DFT results

| formula | case | theory | remark | result |
|---|---|---|---|---|
| interstitial H near the interface of amorphous ZrO2 on amorphous Al2O3 | 0.3 Å into the amorphous Al2O3 from interface 2, bonded to 1 O at charge +1, bonded to 2 Zr at charge -1 | TASK | one site in one model; a metastable level in HSE06; the H stays a proton, with its electrons on the stack's own atoms; its depth differs with its charge; the same calculation in HSE06 missed its lab check | transition level above valence band of amorphous ZrO2 (+1/0) 4.52 eV |
| polar o-HfO2 co-doped on the cation sublattice with Y (3.12%) and P (3.12%) | stress-free, one quasi-random Hf30YPO64 cell, single domain, axis 1 the long one and 3 along the polarization as counted from fluorite | DFT-PBEsol | not checked against measurements | piezoelectric constant e33 -1.15 C/m²; piezoelectric constant e31 -1.65 C/m²; piezoelectric constant e32 -1.41 C/m²; piezoelectric constant e15 -0.19 C/m²; piezoelectric constant e24 0.68 C/m² |